DFT results

Ta$_5$Nb$_7$ (Cmmm), neutral Ta vacancy defect (site 1 of 3), 24-atom simulation cell, Nb-rich chemical potentials by PBEsol → defect formation energy 3.1 eV
FeNi2InC (P4/mmm), neutral In-on-Fe antisite, 30-atom cell, from the pure elements by HSE06 (remark: not the ground state; doubtful: it includes the strain energy of another functional's geometry) → defect formation energy 2.6 eV
K$_2$P$_3$ (Fddd), neutral native K interstitial, 40-atom simulation cell, P-rich chemical potentials by LDA (remark: doubtful: it includes the strain energy of another functional's geometry) → defect formation energy 1.5 eV
CuSO$_4$ (P$\bar{4}$2c), neutral Cu vacancy defect, 24-atom cell, μ$_i$ = μ$_i$(pure element) by r2SCAN (remark: doubtful: it includes the strain energy of another functional's geometry) → defect formation energy 1.6 eV
Ca$_3$Cu$_2$Ni$_2$As$_4$ (P$\bar{3}$m1), neutral Cu vacancy defect, 33-atom cell, μ$_i$ = μ$_i$(pure element) by PBEsol → defect formation energy 0.6 eV
La$_2$PdCuGe$_2$ (P$\bar{6}$m2), neutral native Pd interstitial, 24-atom cell, μ$_i$ = μ$_i$(pure element) by r2SCAN → defect formation energy 0.6 eV
ScAuGa (P$\bar{6}$m2), neutral Sc vacancy defect (site 1 of 2), 36-atom cell, μ$_i$ = μ$_i$(pure element) by r2SCAN (remark: doubtful) → defect formation energy 2.7 eV
Y4As3Te (Pmmm), neutral Te vacancy, 32-atom cell, from the pure elements by HSE06 (remark: doubtful: it includes the strain energy of another functional's geometry) → defect formation energy 3.7 eV
MgScCrS$_4$ (Imma), neutral Cr on the Mg site, 28-atom cell, μ$_i$ = μ$_i$(pure element) by HSE06 (remark: doubtful: it includes the strain energy of another functional's geometry) → defect formation energy 1.7 eV
ordered Sn$_{0.25}$Si$_{0.25}$Ge$_{0.5}$ (P1), neutral Si on the Ge site (site 6 of 8), 32-atom cell, μ$_i$ = μ$_i$(pure element) by LDA (remark: doubtful: it includes the strain energy of another functional's geometry) → defect formation energy 0.1 eV
Zr4Co7Ge3Si3 (R3m), neutral Zr vacancy (13-fold site), 34-atom cell, from the pure elements by r2SCAN → defect formation energy 4.0 eV
Zr$_4$TiNbN$_6$ (P3m1), neutral N vacancy defect (site 6 of 6), 48-atom cell, μ$_i$ = μ$_i$(pure element) by r2SCAN → defect formation energy 3.5 eV
SnGe$_4$S$_4$Se (Cm), neutral Ge vacancy defect (site 1 of 4), 30-atom cell, μ$_i$ = μ$_i$(pure element) by HSE06 (remark: doubtful: it includes the strain energy of another functional's geometry) → defect formation energy -0.2 eV
BaMgO$_2$ (P3$_1$21), neutral Ba vacancy defect, 36-atom cell, μ$_i$ = μ$_i$(pure element) by WC (remark: doubtful: it includes the strain energy of another functional's geometry) → defect formation energy 8.4 eV
Ge3Si2C (P3m1), neutral C vacancy, 24-atom cell, from the pure elements by r2SCAN → defect formation energy -1.7 eV
Fe$_2$Co$_3$Pt (P4/mmm), neutral Co vacancy defect (14-fold site), 24-atom cell, μ$_i$ = μ$_i$(pure element) by r2SCAN → defect formation energy 2.2 eV
TiAl$_2$ (Pmmn), neutral H interstitial, 24-atom simulation cell, Al-rich chemical potentials by PBEsol → defect formation energy -0.7 eV
Zr$_4$AlGe$_7$ (C2), neutral Al vacancy defect, 48-atom cell, μ$_i$ = μ$_i$(pure element) by HSE06 (remark: doubtful: it includes the strain energy of another functional's geometry) → defect formation energy 2.1 eV
LaYAl$_2$ (Fm$\bar{3}$m), neutral B interstitial, 32-atom cell, μ$_i$ = μ$_i$(pure element) by AM05 (remark: doubtful: it includes the strain energy of another functional's geometry) → defect formation energy 0.8 eV
Hf$_3$Zr$_4$N$_7$ (C2/m), neutral Hf vacancy defect (site 2 of 2), 42-atom cell, μ$_i$ = μ$_i$(pure element) by HSE06 (remark: doubtful: it includes the strain energy of another functional's geometry) → defect formation energy 2.6 eV
LiLa2FeO6 (R-3), neutral Fe-on-Li antisite, 40-atom cell, from the pure elements by HSE06 (remark: not the ground state; doubtful: it includes the strain energy of another functional's geometry) → defect formation energy -1.3 eV
LaNiRuGe$_2$ (I$\bar{4}$m2), neutral Ru on the Ge site, 25-atom cell, μ$_i$ = μ$_i$(pure element) by PBEsol → defect formation energy 2.0 eV
ScPdGa (P$\bar{6}$m2), neutral Sc vacancy defect, 36-atom cell, μ$_i$ = μ$_i$(pure element) by PBEsol (remark: doubtful) → defect formation energy 3.1 eV
YPt$_3$Ni$_2$ (P6/mmm), neutral Ni vacancy defect, 36-atom cell, μ$_i$ = μ$_i$(pure element) by vdW-DF-C09 (remark: doubtful: it includes the strain energy of another functional's geometry) → defect formation energy 1.2 eV